formula & case & theory & remark & band composition (share of the assigned motion) [%] \\
\hline
hydroxylated α-cristobalite SiO2(101) (single silanols, 4.9 OH/nm²) & band of the skeletal bend at CH bonded to two C and Hf (mixed with the bend of CH bonded to two C and Hf; skeletal bend at Hf bonded to five C and three O; the higher in wavenumber of 2 such; 2 modes per cell) at the reacting site after the step O-Hf(C5H5)(NMe2)(OH)* + H2O → O-Hf(C5H5)(OH)2* + HNMe2 (earlier: HfCp(NMe2)3 binds at O-H and loses NMe2 as HNMe2, then H2O replaces the grafted group's NMe2 with OH, releasing HNMe2), in-plane cell area of 1.6 nm² & r2SCAN+rVV10 & the product may have lower forms & 52 \\